Simulation summary

bare Cu(111) surface, reaction HfCp(NMe2)3 → C11H22HfN3* + H* (by C-H scission; HfCp(NMe2)3 = (cyclopentadienyl)tris(dimethylamido)hafnium) at a full inhibitor layer of butylamine (bound by BuNH2 → C4H10N* + ½ H2; 6.1 per nm²), 1.48 nm² supercell, gas pressure 10 Pa by transition-state theory on r2SCAN+rVV10 (remark: not checked against measurements; a surface atom is drawn up, over an unknown barrier; from a constrained structure, not a true saddle; the final products' energy is unknown; with estimated vibrations) → log10 of the net rate per site in s⁻¹, ignoring competing reactions (150 °C) -49.9, log10 of the net rate per site in s⁻¹, ignoring competing reactions (250 °C) -40.9, log10 of the net rate per site in s⁻¹, ignoring competing reactions (350 °C) -34.7
amorphous In-Ga-Zn oxide (In:Ga:Zn = 1:3:6), H atom (of a hydroxyl; nearest O at 0.969 and 2.54 Å; its O has Ga at 1.99 Å (which has 4 O), Zn at 2.03 Å (4 O), Zn at 2.15 Å (4 O)) at interstitial H (charge +1; as a hydroxyl; nearest metals Ga at 2.4 Å, Zn at 2.4 Å, Zn at 2.6 Å, Ga at 3.2 Å and Zn at 3.4 Å) by LAK on r2SCAN geometries (remark: such values missed their lab check, which had only other elements; a learned potential made the glass) → quadrupole coupling C_Q of ²H 0.293 MHz, field-gradient asymmetry η 0.03
free pair of neutral ruthenium and barium atoms, lowest electronic state found, relative to the separated-atom limit by scalar-relativistic ωB97M-V (remark: not checked against measurements) → interaction energy (1.4 Å apart) 38.14 eV, interaction energy (1.5 Å apart) 22.28 eV, interaction energy (1.6 Å apart) 12.20 eV, interaction energy (1.8 Å apart) 2.042 eV, interaction energy (2 Å apart) -1.260 eV, interaction energy (2.2 Å apart) -1.908 eV
La/Mo-codoped HfO2 in the antipolar Pbca phase, 12.5 cation% La and 6.25 cation% Mo, fully relaxed, single Hf26La4Mo2O64 SQS by HSE06 on r2SCAN+rVV10 geometries (remark: not checked against measurements) → highest filled level relative to the polar Pca21 phase's (aligned at the anions) 0.07 eV, lowest empty level relative to the polar Pca21 phase's (aligned at the anions) -0.04 eV
a single Mo adatom on monolayer MoS2 by HSE06//r2SCAN+rVV10 (remark: the same calculation in r2SCAN+rVV10 missed its lab check on barriers; functionals disagree on its spin) → hopping diffusion barrier in the easiest direction 0.126 eV
polar orthorhombic (Pca21) ZrO2 with Sn on 6.25% of the cation sites and uncompensated vacancies on 1.56% of the O sites, stress-free, one quasi-random Zr30Sn2O63 cell, single domain, axis 1 the long one and 3 along the polarization as counted from fluorite by r2SCAN+rVV10 (remark: not checked against measurements) → piezoelectric constant d33 -2.4 pm/V, piezoelectric constant d31 -4.2 pm/V, piezoelectric constant d32 -3.7 pm/V, piezoelectric constant d15 -4.4 pm/V, piezoelectric constant d24 8.0 pm/V, piezoelectric constant d33,f of a clamped film (along c) -4.70 pm/V
non-crystalline In–Ga–Zn oxide with [In]:[Ga]:[Zn] = 1:2:1, In atom (with a share of the trapped electrons; neighbours O at 2.07, 2.15 and 2.27 Å; nearest metal Ga at 2.70 Å; 2.58 Å from the defect) at interstitial H (charge -1; as a hydroxyl; nearest metals In at 2.6 Å, Ga at 2.6 Å, In at 2.6 Å, Ga at 2.9 Å and Ga at 3.3 Å) by LAK ΔSCF on r2SCAN geometries (remark: not checked against measurements; a learned potential made the glass; metals trap two of the electrons, and in HSE06 such forms are almost never as stable as charge +1; includes a lasting rearrangement of the glass; without the cell's charged background, about 0.2 eV higher per unit of positive charge) → core-level In 3d binding-energy shift (relative to its element's mean in the defect-free film) 0.08 eV
gallium zinc oxide (amorphous, 1 Ga per 1 Zn), Zn atom (bonded to 4 O; 3.65 Å from the defect) (the higher in coupling of 2 such) at an O vacancy holding two H (charge +2; as one H on metal and a hydroxyl; the missing O was bonded to 2 Ga and 2 Zn; nearest metals Ga at 1.8 Å, Zn at 2.6 Å, Zn at 2.9 Å, Ga at 3.0 Å and Zn at 3.1 Å) by HSE06 on r2SCAN geometries (remark: such values missed their lab check; a learned potential made the glass) → quadrupole coupling C_Q of ⁶⁷Zn -11.0 MHz
amorphous SiO2 with 4.1 OH per nm², F atom (in F2Si; bonded to Si; one of 2 alike) of reacted SiF2 (inserted into a surface Si-O bond), coverage 0.69 per nm² by r2SCAN ΔSCF on r2SCAN+rVV10 geometries (remark: its lab check passed, but had no case like this; one small patch, and a learned potential made the glass; the surface is metastable, as it has a lower form; other products may be lower) → core-level F 1s binding energy (from the vacuum level of the adsorbate-free surface, calibrated to one measured line) 692.34 eV
Ge, Ni interstitial defect (Ni_i), ground-state configuration in each charge state by HSE06 → change in formation energy at a hydrostatic volume change of -1.5% (charge 0) 48 meV, change in formation energy at a hydrostatic volume change of +1.5% (charge 0) -44 meV, change in formation energy at -2% biaxial strain in the (001) plane in the most favourable orientation (charge 0) 84 meV, change in formation energy at +2% biaxial strain in the (001) plane in the most favourable orientation (charge 0) -77 meV, change in formation energy at -1% strain under uniaxial stress along [110] in the most favourable orientation (charge 0) 12 meV, change in formation energy at +1% strain under uniaxial stress along [110] in the most favourable orientation (charge 0) -29 meV
Al2O3 layer on the (0001) surface of Al0.25Ga0.75N, O atom (bonded to 3 Al at 1.74 to 1.93 Å; 3.1 Å from the defect's centre; 1.2 Å into the amorphous Al2O3 from the interface at the N face (000-1) of Al0.25Ga0.75N) at an O vacancy with added 2 F (charge 0; 1.2 Å into the amorphous Al2O3 from the interface at the N face (000-1) of Al0.25Ga0.75N) in a stack by HSE06 ΔSCF (remark: atoms' shifts narrowly missed their lab check; one small model of the interface; the glass has partly ordered) → core-level O 1s binding-energy shift (relative to the mean line inside the amorphous Al2O3 without the defect) 0.19 eV
the reaction SiH2F2* → SiHF2* + H* on Si-terminated C49-TiSi2(021) (axes a < c < b) by harmonic transition-state theory on RPBE//rev-vdW-DF2 → log10 of the backward rate constant in s⁻¹ (300 °C, per site at unit coverages) 5.1, log10 of the reaction probability per collision from the gas (300 °C) -7.7
reaction CH4* → CH3* + H* on Mo(110) precovered with 5.3 CH3 per nm², cell cross-section 1.12 nm^2 by rev-vdW-DF2 (remark: not checked against measurements) → reaction energy (each species adsorbed separately) 0.03 eV
gas-phase reaction SnMe3(NiPr2) → SnHMe3 + iPrN=CMe2 by PBE0-D3(BJ) → magnitude of the transition state's imaginary frequency 854 cm-1, C-H distance in the transition state (breaking bond) 1.586 Å, Sn-N distance in the transition state (breaking bond) 2.428 Å, Sn-H distance in the transition state (forming bond) 1.932 Å
a-SiO2/a-InGaZnO4 interface with a nearby oxygen vacancy, 6.4 Å into the amorphous InGaZnO4 from interface 1, total charge 0, reaction: the O vacancy + H2 → 2 H on its cations by HSE06 (remark: one path at one site in one model; the reactants have a lower arrangement; not checked against measurements) → energy of the initial state relative to the neutral site alone and H2 in the gas 1.38 eV
the Σ11 (113)[1-10] symmetric tilt grain boundary in CsCl-type RhAl by LAK + Landauer transport (remark: the same calculation in r2SCAN missed its lab check on pure metals' clean boundaries) → specific resistance 2.36 fΩ m², mean electron reflection probability 50.0 %, Landauer conductance per area 0.2122 ×10¹⁵ S/m²
a-InGaZnO4 (low density, 5.53 g/cc), 96 O atoms, quenched structure 1, no defects by r2SCAN (remark: not checked against measurements; a learned potential made the glass) → mean initial-state O 1s binding-energy shift (of the 4 bonded to 1 In and 3 Zn, relative to the mean of all) 0.21 eV
LaMgCu2 (space group P63/mmc), r2SCAN structure by LAK → ballistic conductance per area (across the (0001) plane) 0.359 ×10¹⁵ S/m², ballistic conductance per area (across the (10-10) plane) 0.640 ×10¹⁵ S/m², ballistic conductance per area (across the (11-20) plane) 0.645 ×10¹⁵ S/m², ballistic conductance per area (across the (10-11) plane) 0.615 ×10¹⁵ S/m²
gas-phase dissociative ionization e⁻ + AlMe(CF3) → AlMe⁺ + CF3 + 2 e⁻ by r2SCAN-D4//ωB97X-D3(BJ) (remark: not checked against measurements) → thermochemical threshold energy at 0 K 9.52 eV
HfF4 + HI → HfF3I + HF (gas-phase protonolysis) by CCSD(T)//ωB97X-D3(BJ) (remark: the same calculation in ωB97M-V missed its lab check on activation energies; the saddle lies below the separated products; its basis overbinds saddles with such heavy atoms, so the barrier is probably too low) → activation enthalpy at 298 K (from separated reactants, singlet path) 26.7 kJ/mol
zinc-blende CdS (space group F-43m), As on S's site, with the pure elements as reservoirs by HSE06 (remark: not checked against measurements) → formation energy with Fermi level in mid gap 2.61 eV, most stable charge with Fermi level in mid gap -1 e, formation energy with Fermi level at valence band top (charge +3) 1.23 eV, formation energy with Fermi level at valence band top (charge +1) 2.07 eV, formation energy with Fermi level at valence band top (charge 0) 2.66 eV, formation energy with Fermi level at valence band top (charge -1) 3.67 eV
ZrO2:(La,Ta) in the polar Pca2₁ phase, on 12.5% and 12.5% of cation sites respectively, cell relaxed to zero stress, single Zr24La4Ta4O64 SQS, all units switched together via the tetragonal structure by PBEsol (remark: the same calculation in r2SCAN+rVV10 missed its lab check; the polar phase is strongly distorted; real films switch at far lower fields) → intrinsic coercive field from the path's steepest slope (forward) 4.4 MV/cm, intrinsic coercive field from the path's steepest slope (backward) 6.0 MV/cm
Si, vacancy paired with a Cl interstitial defect (v_Si–Cl_i), ground-state configuration in each charge state by HSE06 → relaxation volume (charge +2, Fermi level at the valence band top) 11.0 Å³, relaxation volume (charge +2, Fermi level at the conduction band bottom) 5.3 Å³, slope of the formation energy with tensile biaxial strain in the (001) plane (charge +2, Fermi level at the valence band top, minimum over orientations) -97 meV/%, slope of the formation energy with tensile biaxial strain in the (001) plane (charge +2, Fermi level at the valence band top, maximum over orientations) -59 meV/%, slope of the formation energy with tensile strain under uniaxial stress along [110] (charge +2, Fermi level at the valence band top, minimum over orientations) -46 meV/%, slope of the formation energy with tensile strain under uniaxial stress along [110] (charge +2, Fermi level at the valence band top, maximum over orientations) -9 meV/%
gas-phase reaction Ti(NMe2)4 → TiH(NMe2)3 + MeN=CH2 by CCSD(T)//PBE0-D3(BJ) (remark: not checked against measurements) → reaction enthalpy at 298 K 191.4 kJ/mol
aluminum adatom on iridium (111) by PBEsol (remark: the same calculation in r2SCAN+rVV10 missed its lab check on barriers) → hopping diffusion barrier in the easiest direction 0.247 eV
Fe single atom on pristine 1T-phase ZrS2 monolayer, free-standing by HSE06+rVV10 on r2SCAN+rVV10 geometries (remark: the same calculation in r2SCAN+rVV10 missed its lab check) → binding energy (at its deepest site, against the free atom, positive if bound) 3.05 eV, energy relative to the free atom (at the transition state for passing through) -0.32 eV
gaseous Ti(NEt2)⁺, triplet, rearranged, cation of: (diethylamido)titanium by B2GP-PLYP-D3(BJ)//ωB97X-D3(BJ) (remark: the singlet is spin-contaminated, so the true gap is probably about twice this) → electronic energy of the singlet relative to the triplet 0.41 eV
bare Co(0001) surface, HfCl4 adsorbed on a full inhibitor layer of bis(dimethylamino)dimethylsilane (bound by SiMe2(NMe2)2 → SiC6H17N2* + ½ H2; 0.7 per nm²), simulation cell cross-section 1.47 nm² by transition-state theory on rev-vdW-DF2//r2SCAN+rVV10 (remark: not checked against measurements; with estimated vibrations) → Arrhenius activation energy of molecular desorption (250 °C) 1.97 eV, log10 of the rate constant of molecular desorption in s⁻¹ (150 °C) -6.0, log10 of the rate constant of molecular desorption in s⁻¹ (250 °C) -1.5, log10 of the rate constant of molecular desorption in s⁻¹ (350 °C) 1.5
bare MgO(100), reaction Mg* + GeCl4(g) → [1 Ge in Mg's place, with 2 Cl adsorbed]* + MgCl2(g) at a top Mg atom (originally bonded to 5 O), 1.41 nm² cell by rev-vdW-DF2//r2SCAN+rVV10 (remark: not checked against measurements) → reaction energy of the conversion 0.60 eV
reaction Ti(NH2)CpCl* → TiCp(NH)Cl* + H* on N/Ti-terminated TiN(100) by r2SCAN+rVV10//rev-vdW-DF2 (remark: this method puts whole depositions too far uphill) → reaction energy (each species adsorbed separately) 0.36 eV
gas-phase dissociative ionization e⁻ + Hguan → (CH3)2CHNHC(N(CH3)2)NC(CH3)2 + H⁺ + 2 e⁻, parent molecule: N,N'-diisopropyl-N'',N''-dimethylguanidine by PBE0-D3(BJ)//ωB97X-D3(BJ) → thermochemical threshold energy at 0 K 17.16 eV
interstitial H in amorphous In-Ga-Zn-O with an In:Ga:Zn atomic ratio of 2:1:1, E_F − E_CBM = 0, Δμ = 0 with respect to ½H2 by DD-PBE0 (remark: a learned potential made the glass; not checked against measurements) → standard deviation over samples of the formation energy at the most stable site (charge +1) 0.15 eV, standard deviation over samples of the formation energy at the most stable site (charge -1, counting only the hydride at -1) 0.16 eV